Computed values

lanthanum orthotantalate in I4_1/a, CB electrons by r2SCAN with spin–orbit coupling → highest power factor over relaxation time (300 K) 19 ×10¹⁰ W/(m K² s), highest power factor over relaxation time (600 K) 29 ×10¹⁰ W/(m K² s), highest power factor over relaxation time (900 K) 28 ×10¹⁰ W/(m K² s)
Rb2(NH3)2C2 in C2/m by r2SCAN → mean phonon frequency (Rb) 68 cm-1, mean phonon frequency (C) 468 cm-1, mean phonon frequency (N) 454 cm-1, mean phonon frequency (H) 1692 cm-1